Computed values

When the gas-phase reaction SiH3(SiCl3) → SiH3 + SiCl3 is calculated with PBE0-D3(BJ), the Si-Si distance to the leaving ligand in the reactant is 2.329 Å, the total bond order to the leaving ligand (Wiberg-Mayer analysis) is 0.91, the relaxed stretching force constant of the bond being broken is 176 N/m, the Q$_{Bader}$(L), L = leaving ligand, reactant geometry is -0.51 e and the D$_{e}$ to unrelaxed fragments is 321 kJ mol⁻¹.
When Cu incorporated on the Ge sublattice in rutile germanium dioxide (global-minimum configuration found for each charge state) is calculated with r2SCAN (remark: not checked against measurements), the (2-/-) thermodynamic transition level above the valence band edge is 2.15 eV, the rate of change with pressure of E$_{T}$ − E$_{V}$ for the (-1/-2) level is 35 meV/GPa and the pressure coefficient of the depth of the (-1/-2) charge transition level below the conduction band edge is 16 meV/GPa.
We ran LDA on Pca2₁ ZrO$_{2}$ with an uncompensated oxygen-vacancy concentration of 3.12% of the O sublattice (-2% biaxially strained single-domain (001) film, Zr$_{32}$O$_{62}$ cell, axes 1 and 3 along the long axis and the fluorite-referenced polarization, respectively) (remark: not checked against measurements) and found that its stiffness tensor element c$_{11}$ is 440 GPa, its stiffness tensor element c$_{22}$ is 377 GPa, its stiffness tensor element c$_{33}$ is 366 GPa, its stiffness tensor element c$_{23}$ is 141 GPa, its stiffness tensor element c$_{13}$ is 147 GPa and its stiffness tensor element c$_{12}$ is 208 GPa.
When the dissociative attachment process e + CFBr$_{2}$I → Br⁻ + CFBrI in the gas phase is calculated with r2SCAN-D4//ωB97X-D3(BJ) (remark: not checked against measurements), the 0 K thermochemical threshold energy is -0.99 eV.
When the He + Cd system (two neutral atoms in free space) (lowest-energy electronic state found) is calculated with scalar-relativistic r2SCAN, the energy difference ΔE between the second-lowest and lowest electronic configurations found at a separation of 0.7 Å is 0.19 eV, the energy difference ΔE between the second-lowest and lowest electronic configurations found at a separation of 0.8 Å is 0.41 eV and the energy difference ΔE between the second-lowest and lowest electronic configurations found at a separation of 0.9 Å is 0.70 eV.
We ran LDA on wurtzite Al0.75Sc0.25N with O on 6.25% of the anion sites and compensating vacancies on 2.08% of the cation sites ((0001) film at 0% biaxial strain, one quasi-random Al35Sc12N45O3 cell, single domain) (remark: not checked against measurements) and found that its stiffness tensor element c$_{11}$ is 312 GPa, its stiffness tensor element c$_{12}$ is 150 GPa, its stiffness tensor element c$_{13}$ is 127 GPa, its stiffness tensor element c$_{33}$ is 234 GPa and its stiffness tensor element c$_{44}$ is 97 GPa.
When the gas-phase oxidative addition Rh(EtCp)(CO) + H2 → RhH2(EtCp)(CO) is calculated with ωB97X-D3(BJ), the Δ$_{r}$S(298 K, 1 bar) is -127.8 J/(mol K) and the zero-point energy difference (products minus reactants) is 20.5 kJ mol⁻¹.
We ran HSE06 on Tl (Fm-3m) (r2SCAN structure) (remark: the lattice has imaginary phonons at 295 K in one or more functionals) and found that its ρ₀λ figure of merit in the constant-mean-free-path approximation is 8.14 ×10⁻¹⁶ Ω m².
We ran HISS on interstitial Mo in monoclinic HfO2 (P21/c) (net spin 1 μB at charge +5 and 2 μB at charge +4) (remark: the spin is unsure; an unsure charge correction; this method missed its lab check) and found that its (4+/5+) thermodynamic transition level above the valence band edge is 1.59 eV and its (4+/5+) thermodynamic transition level below the conduction band edge is 4.99 eV.
We ran HISS on an Si2=N• dangling bond near the Si$_{3}$N$_{4}$/polar Al$_{0.25}$Ga$_{0.75}$N interfaces (5.2 Å into the amorphous Si3N4 from interface 1, the metal face, (0001), of Al0.25Ga0.75N against Si3N4, total charge +1, reaction: N-H + H on an anion → bare N + H2) (remark: one path at one site in one model; the bonds that change differ from those named; not checked against measurements) and found that its final-state energy relative to the isolated neutral dangling bond, gas-phase H$_{2}$ and a hole at the Al$_{0.25}$Ga$_{0.75}$N VBM is -2.07 eV.
We ran rev-vdW-DF2//r2SCAN+rVV10 on the etch step (*O)SiF3 + HCl(g) → *OH + SiClF3(g) (HCl breaking the last Si-O back bond; once the site has reacted with 1 HF) on hydroxylated α-quartz SiO$_{2}$(0001) surface with a geminal silanol density of 9.7 OH/nm² (A = 1.44 nm² per surface cell) (remark: not checked against measurements) and found that its binding energy of the reactant on the surface before reaction (negative if bound) is -0.26 eV, its energy change of reaction, separated reactants to products after desorption is 0.14 eV, its E(adsorbed products) − E(separated reactants) is -0.21 eV and its desorption energy of the volatile product is 0.34 eV.
When cleavage of the W(CO)$_{5}$–N$_{2}$ bond in gas-phase W(CO)$_{5}$(N$_{2}$) is calculated with r2SCAN-D4//ωB97X-D3(BJ) (remark: not checked against measurements), the ΔE$_{diss}$(0 K) is 1.13 eV.
When Ru migration by the vacancy mechanism in hcp Ru (P63/mmc) (path: a nearest-neighbour hop in the basal plane) is calculated with PBEsol (remark: this method missed its lab check), the volume of migration, defined as +∂E$_{m}$/∂p is 2.7 Å^3, the dE_m/dε for in-plane biaxial strain, (001) plane (ε > 0 in tension) is -74 meV/%, the lower limit over orientations of the slope of hopping barrier versus tensile strain, uniaxial loading along [100] is -58 meV/% and the highest change in migration barrier per unit tensile strain over all orientations, uniaxial stress along [100] is 34 meV/%.
When the reaction CH2C(CH2)O* → CH2C(CH)O* + H* on Pt(111) is calculated with r2SCAN+rVV10//rev-vdW-DF2 (remark: the same calculation in rev-vdW-DF2 missed its lab check), the activation barrier relative to the adsorbed reactant is 1.06 eV.
When an adlayer of atomic Al on Al/Co-terminated CoAl(110) (0.91 nm² cell) is calculated with rev-vdW-DF2, the work function Φ at 14.3 nm⁻² is 4.09 eV, the average net Bader charge on each adsorbate at 14.3 nm^-2 is 0.36 e, the work function Φ at 15.4 nm⁻² is 3.82 eV and the average net Bader charge on each adsorbate at 15.4 nm^-2 is 0.35 e.
When N on C's site next to a vacancy of Si in 4H-SiC (P63mc) (4H polytype, charge 0, spin 3/2, on the hexagonal site of C and the quasi-cubic site of Si, about Cs symmetry, nucleus: C with 3 Si at 1.84 Å, with the most spin, mean of 3 alike) is calculated with DD-PBE0 on HSE06 geometries (remark: a state with opposed spins is lower; not HSE06's ground state), the isotropic ¹³C hyperfine coupling constant is 32.5 MHz, the anisotropic ¹³C HFC A$_{aniso}$ (A∥ = A$_{iso}$ + 2A_aniso) is 20.9 MHz and the ∫(ρ↑ − ρ↓) dV over the atom's Voronoi cell is 0.739 electrons.